HSE06 (relaxed in HSE06) gives oxygen vacancy (V_O) in amorphous indium hafnium oxide with In:Hf = 5:1 (remark: a learned potential made the glass; not checked against measurements; the RPA puts such levels lower in energy; leaves out sites that trap nothing; some of its traps are shallow in r2SCAN, and may ionise in a larger cell) a σ of ε(+2/0) over sites of 0.34 eV and a spread (1σ) of the +2/0 defect transition level over sites, once any downhill hop has occurred in each charge state of 0.33 eV.
DD-r²SCAN gives Nb_Ga in β-gallium oxide in #12 (on Ga bonded to 6 O at 2.00 Å on average, magnetization 0 μB per cell at charge +2 and 1 μB per cell at charge +1) a total mass-weighted distortion ΔQ (+2/+1) of 1.89 amu^½ Å and a maximum displacement of any atom between the q = +2 and q = +1 geometries of 0.12 angstrom.
RPBE//r²SCAN+rVV10 gives the etch step (*Si)2(*SiH)Si(OH) + HF(g) + H2O(g) → (*Si)2SiF(OH) + *SiH2 + H2O(g) (HF breaking the Si-Si dimer bond, with H2O as the proton's relay) on (2×1)-reconstructed Si(100) with OH/H-capped dimers (one of each per dimer), every OH on the same side of the row (simulation cell with a 1.18 nm² cross-section parallel to the surface) (remark: not checked against measurements; the surface is metastable, as it has a lower form) a co-adsorption energy of both molecules before reaction (negative if bound) of -0.72 eV.
r²SCAN on HSE06 geometries predicts that the (Si_Al + La_Al) complex in alpha-alumina (charge 0, spin 1/2, about C1 symmetry, nucleus: O with 1 Si at 1.69 Å and 3 Al at 1.89 to 2.10 Å, 1.69 Å from the atom with the most spin) (remark: this charge is never the stable one) has a net unpaired spin inside the atomic Voronoi polyhedron of 0.030 electrons.
r²SCAN molecular dynamics gives the recoil ejection of P from the surface of (110) face of InP with no adsorbed species (θ = 25° from the outward normal, φ random over open azimuths, P with 3 P-In surface bonds sitting 0.01 Å beneath the highest atom, E_R = 7.278 eV, 1.47 nm² cell, T = 0 K, one trajectory) an instantaneous restoring force experienced by P at time 109.46 fs of 0.51 eV/Å.
a mean-field microkinetic model on rev-vdW-DF2 (worse than guessing on published processes) predicts that thermal ALD of TiSi on Si-terminated TiSi(210) (axes b < c < a) from Ti(CH3)2Cp2, then SiCl4, then H2 (doses: 10 Pa for 2 s then 100 Pa for 10 s then 100 Pa for 10 s, with 5 s purges) (remark: this model missed its lab check; growth from the precursor alone may be false; the model has no sink for the precursor's carbon, so any that stays limits growth; some by-products' volatility is assumed; no growth of TiSi, with solid C favoured; that may be false, as this functional puts deposition too far uphill; not yet steady) has a net growth per cycle (GPC) of Si at 200 °C of 0.00 atoms/nm² and a net growth per cycle (GPC) of Ti at 200 °C of 0.00 atoms/nm².
HSE06 hybrid DFT predicts that the (B_C + B_C) complex in zinc blende silicon carbide (3C polytype, charge +1, spin 1/2, about Cs symmetry, nucleus: C with 4 Si at 1.89 to 1.90 Å, 2.97 Å from the atom with the most spin) (remark: probably depends on the cell's size) has a ¹³C Fermi contact term a of 21.6 MHz, an anisotropic ¹³C HFC A_aniso (A∥ = A_iso + 2A_aniso) of 12.1 MHz, a net unpaired spin inside the atomic Voronoi polyhedron of 0.118 electrons, a net s-electron spin within the atom's projector augmented-wave sphere of 0.005 electrons and a net p-electron spin within the atom's projector augmented-wave sphere of 0.072 electrons.
DD-RSH-CAM predicts that interstitial N in Mg3CdTe4 in P-43m (an ordered alloy) (remark: a lower state may be missing; spin-orbit coupling matters here, and is left out; a charge may not be stable; this method missed its lab check) has a (-1/-2) double acceptor level above the valence band of 2.92 eV, a (-1/-2) double acceptor level below the conduction band of 0.44 eV, a (-2/-3) triple acceptor level above the valence band of 2.97 eV and a (-2/-3) triple acceptor level below the conduction band of 0.38 eV.
r2SCAN meta-GGA gives an O atom (neighbours Zn at 1.91 Å (which has 4 O), Zn at 1.95 Å (3 O), Zn at 2.04 Å (4 O), Zn at 2.07 Å (4 O); 2.75 Å from the defect) at an O vacancy with one H 2.2 Å away (charge -1; as H on metal; the missing O was bonded to 2 Ga and 2 Zn; the metals nearest to the vacant site are Ga at 1.4 Å, Ga at 1.6 Å, Zn at 2.1 Å, Zn at 2.6 Å and Zn at 2.7 Å) in a-Ga-Zn-O (cation ratio Ga:Zn = 1:1) (remark: such values missed their lab check; a learned potential made the glass; metals trap two of the electrons) a C_Q(¹⁷O) of 2.32 MHz and an asymmetry η_Q of the quadrupole coupling tensor of 0.76.
r2SCAN meta-GGA gives an O atom (bonded to 3 In and 1 Zn; 3.85 Å from the defect) at interstitial H (charge -1; as H on metal; nearest metals In at 1.8 Å, In at 2.3 Å, In at 2.5 Å, In at 3.1 Å and In at 3.1 Å) in a-In-Zn-O (cation ratio In:Zn = 5:1) (remark: such values missed their lab check; a learned potential made the glass; usually not the lowest form at this charge; includes a lasting rearrangement of the glass) a C_Q(¹⁷O) of -2.38 MHz and an asymmetry η_Q of the quadrupole coupling tensor of 0.86.
HSE06 hybrid DFT gives the (Na_Zn + Ag_Zn) complex in zinc oxide (most stable configuration of each charge state) (remark: not checked against measurements) a formation energy relative to the unstrained crystal at -1.5% hydrostatic volume strain, defect charge 0 of 165 meV, a formation energy relative to the unstrained crystal at +1.5% hydrostatic volume strain, defect charge 0 of -165 meV, a formation enthalpy change of the defect in charge state 0 with -2% equibiaxial strain in the (001) plane of 202 meV, a formation enthalpy change of the defect in charge state 0 with +2% equibiaxial strain in the (001) plane of -334 meV, a ΔE_form (-1% strain, uniaxial stress ∥ [100], q = 0, most stable orientation) of 19 meV and a ΔE_form (+1% strain, uniaxial stress ∥ [100], q = 0, most stable orientation) of -69 meV.
r²SCAN+rVV10 predicts that the ligand transfer F* + GaCl3 → Cl* + GaFCl2, which hands Cl to a top Zn atom (originally bonded to 5 F) on ZnF2 (110) surface (simulation cell with a 1.65 nm² cross-section parallel to the surface) (remark: this method missed its lab check on barriers; no saddle was found) has an activation energy E_a, referenced to the adsorbed state of 2.25 eV.
DFT-LDA predicts that polar orthorhombic (Pca21) HfO2 with Sc on 6.25% of the cation sites and P on 6.25% of the cation sites (fully relaxed, one Hf28Sc2P2O64 SQS, uniform shift-across (SA) switching path through Pbcm, O passing through the cation planes) (remark: the same calculation in r2SCAN+rVV10 missed its lab check; real films switch at far lower fields) has an intrinsic E_c from the steepest slope of the path (forward) of 29.6 MV/cm and a backward-switching intrinsic E_c, from the steepest gradient of the energy–polarization path of 38.9 MV/cm.
ωB97M-V//ωB97X-D3(BJ) gives the gas-phase dissociation TeH(NHtBu)⁻ (in loosely held pieces) → TeH⁻ + NHtBu (remark: not checked against measurements) a dissociation energy at 0 K of 0.45 eV.
r2SCAN meta-GGA gives Ag at the Σ3 (111)[1-10] symmetric tilt grain boundary in fcc Rh (one solute atom per 0.75 nm²) (remark: this method missed its lab check) a min E_seg vs. substitutional solute in bulk Rh (E_seg < 0: segregation favored) of -0.09 eV.
DFT (PBEsol) predicts that the band of the bend of OH bonded to Hf and Ru (mixed with the antisymmetric Ru-C stretch of CH bonded to two C and Ru; the lower in wavenumber of 2 such; one mode per cell) at the reacting site after the step O-H* + Ru(EtCp)(dmpd) → O-Ru(EtCp)* + Hdmpd (dmpd = 2,4-dimethylpentadienyl) on hydroxylated m-HfO2(-111) (2.3 terminal OH and 2.3 μ-OH per nm²) (cell covering 1.3 square nanometres) (remark: not checked against measurements; the product may have lower forms) has an infrared band strength per cell for out-of-plane polarisation of 8.5 km/mol.
RPBE//r²SCAN+rVV10 predicts that the reaction Hf* + F* + Hhfac(g) → Hf(hfac)* + HF(g) at a top Hf atom (originally bonded to 6 F) on HfF4 (-111) surface (simulation cell with a 1.78 nm² cross-section parallel to the surface) (remark: not checked against measurements) has a reaction energy of the ligand uptake step of 0.65 eV.
r²SCAN on r²SCAN+rVV10 geometries gives a C atom (in C6H14NSi; bonded to 3 H and C; one of 4 alike) of reacted SiH3(NiPr2) (split into C6H14NSi (on Ta) and 3 × H (on Ta)) on clean Ta(110) (surface coverage 0.81 nm⁻²) (remark: other products may be lower; the hole is probably overscreened in this small cell; a charge-transfer final state, so the main line may lie higher) a Q_Bader of C (final state, incl. core-hole charge) of -1.08 e and a core-hole-induced increase in the adsorbate's Bader electron count (overestimates CT) of 0.52.
LC-ωPBE-D3(BJ)/SMD//B3LYP-D4 with no outer waters gives the aqueous conversion of [Au(C3H3O4)(H2O)3]²⁺ (square planar, singlet, ligand bound by 1 carboxyl O, protonated at carboxyl O) to [Au(C3H4O4)(OH)(H2O)2]²⁺ (square planar, singlet, ligand bound by 1 carboxyl O, protonated at carboxyl O ×2) (balanced by liquid water; ligand, in any protonation state: malonate) (remark: not checked against measurements) a standard Gibbs energy change at 25 °C of 11.6 kJ/mol.
HSE06 on r²SCAN geometries predicts that an O atom (of a hydroxyl; neighbours Ga at 2.09 Å (which has 5 O), In at 2.13 Å (6 O), In at 2.48 Å (5 O); H at 0.964 Å; 0.96 Å from the defect) at interstitial H (charge -1; as a hydroxyl; nearest metals Ga at 2.3 Å, Ga at 2.4 Å, In at 2.5 Å, Ga at 2.6 Å and In at 2.9 Å) in non-crystalline In–Ga–Zn oxide with [In]:[Ga]:[Zn] = 1:2:1 (remark: such values missed their lab check; a learned potential made the glass; metals trap two of the electrons, and in HSE06 such forms are almost never as stable as charge +1; includes a lasting rearrangement of the glass) has a C_Q(¹⁷O) of -5.62 MHz and an asymmetry η_Q of the quadrupole coupling tensor of 0.77.
r²SCAN-D4//ωB97X-D3(BJ) gives the gas-phase ion-pair formation e⁻ + SbH(NEtMe)2 → SbH(NEtMe)⁻ + NEtMe⁺ (rearranged) + e⁻ (remark: not checked against measurements) a thermochemical threshold at 0 K of 6.16 eV.
harmonic transition-state theory on r²SCAN+rVV10//rev-vdW-DF2 predicts that HCOOH* → COOH* + H* on Ru(0001) precovered with 4.9 C2H5/nm² (1.02 nm² of surface per periodic cell) (remark: the same calculation in rev-vdW-DF2 missed its lab check on clean surfaces' barriers; the layer has a lower arrangement that the search missed; the search may have missed a lower arrangement of the layer; the barrier may be far too high, as the top wasn't joined to the reactant; any barrier to entering the layer is left out; no saddle, as the path falls straight to the products) has a log10 of the unblocked reaction probability per gas-surface encounter at 300 °C (no blocking by the layer) of 0.0.
r2SCAN meta-GGA gives an O vacancy holding two H (charge +2) in amorphous Ga-Zn oxide (Ga:Zn = 2:1) (remark: not checked against measurements; a learned potential made the glass; with the core hole its sign may differ; some sites include a lasting rearrangement of the glass) a 1σ spread of the initial-state O 1s core-level shift over 8 defect sites, each averaged over O within 4 Å of the defect excluding hydroxyl O, referenced to the same atoms without the defect of 0.10 eV.
rev-vdW-DF2//r²SCAN+rVV10 predicts that the reaction H(g) + SiH3* → SiH2* + H2(g) (abstraction by a radical) at a surface C atom on otherwise H-covered diamond(001)-2×1 (neighbouring C atom carrying H, lateral cell area 1.01 nm²) (remark: not checked against measurements) has an E_ads before reaction (negative = bound) of -0.06 eV, a reaction energy from separated reactants to separated products of -0.80 eV, a reaction energy to the adsorbed product state, referenced to the separated reactants, before desorption of -0.85 eV and a product desorption energy of 0.05 eV.
HSE06 hybrid DFT predicts that interstitial Ti in rhombohedral Bi2Te3 in R-3m (remark: a lower state may be missing; spin-orbit coupling matters here, and is left out; less sure for a partly filled d or f shell; a charge may not be stable; this method missed its lab check) has a (+3/+2) triple donor level above the valence band of 0.30 eV and a (+3/+2) triple donor level below the conduction band of 0.57 eV.
DFT (PBEsol) predicts that the (Vac_S + N_S) complex in 2H-molybdenum disulfide in #194 (2H, expt. lattice, q = -1, defect point group C_3v) has a mean N–Mo distance (defect N to 3 Mo neighbours) of 1.940 angstrom.
harmonic transition-state theory on optB88-vdW//rev-vdW-DF2 predicts that the reaction AlH2(Cp)* → AlH(Cp)* + H* on Al/Ir-terminated IrAl(110) (remark: the same calculation in rev-vdW-DF2 missed its lab check on barriers; an adsorbate's ring lies on the surface, and has nearly left its metal; the saddle has no imaginary mode on a rigid slab) has a log10 of the reverse rate constant in s⁻¹ at 300 °C, per site at unit coverages of 10.4.
r²SCAN+rVV10 gives the band of the Si-N stretch of NH2 bonded to Si (mixed with the motion of the slab's own bonds; 9 modes per cell) on β-Si3N4(0001) (NH2: 6.0 nm⁻², NH: 6.0 nm⁻²) (cell covering 1.5 square nanometres) (remark: such values missed their lab check in r2SCAN+rVV10) an intensity-weighted band center in the harmonic approximation of 827 cm^-1 and a harmonic frequency with H replaced by D of 785 cm^-1.
optB88-vdW//rev-vdW-DF2 gives the reaction Ti(CH3)2Cp2(g) + 2/3 Si3H8(g) → TiSi2(s) + 4 CH3CCH(g) + 8/3 H2(g) (remark: this method missed its lab check, putting depositions too far uphill) a ΔE_elec of reaction of 5.98 eV, a free energy change of the reaction at 200 °C, 1 bar of each gas of 2.06 eV, a free energy change of the reaction at 300 °C, 1 bar of each gas of 1.32 eV and a free energy change of the reaction at 400 °C, 1 bar of each gas of 0.58 eV.
r2SCAN meta-GGA gives Cd_Ni in cubic nickel disilicide in #225 a Cd Bader charge of -0.26 e, a magnetic moment on the Cd atom of 0 μB and a minimum Cd-Si distance of 2.55 angstrom.
DD-r²SCAN gives the (Vac_Zn + Na_Zn) complex in cubic zinc sulfide (most stable configuration of each charge state) (remark: the pair may not be bound; not checked against measurements) a relaxation volume for q = -3, E_F at the VBM of 5.3 Å3, a relaxation volume (charge state -3, electron reservoir at the CBM) of -24.4 Å3, a biaxial strain coefficient of the defect formation energy ((001) plane, tensile positive), lowest value over all orientations, charge state -3, Fermi energy at the valence-band edge of -28 meV/%, a maximum dE_f/dε over defect orientations for biaxial tensile strain in the (001) plane, q = -3, E_F at the VBM of -8 meV/%, a strain sensitivity of the defect formation energy under [110] uniaxial tensile stress, signed minimum over orientations (q = -3, Fermi level at VBM) of -19 meV/% and a max. dE_f/dε over orientations (uniaxial stress ∥ [110], tensile ε > 0, q = -3, E_F = E_VBM) of 0 meV/%.
r²SCAN molecular dynamics predicts that the recoil ejection of Cl from the surface of reconstructed amorphous InGaZnO4 with OH, plus 1.7 HCl per nm² (outermost Cl coordinated to 1 Ga of the surface, one run after a 5.369 eV kick straight out along the normal, lateral cell area 1.16 nm², 0 K) (remark: a learned potential made the glass) has a peak pull-back force F_max(Cl) of 2.36 eV/Å, a Cl height change z − z_0 at the peak restoring force of 0.76 angstrom, an exit angle relative to the surface normal as the chlorine breaks free of 23 deg, an E_kin,∥(Cl) on clearing the surface of 0.14 eV, a substrate kinetic energy as the chlorine atom escapes from the surface of 0.12 eV and a largest displacement of any substrate atom when the chlorine atom breaks free of the surface of 1.04 angstrom.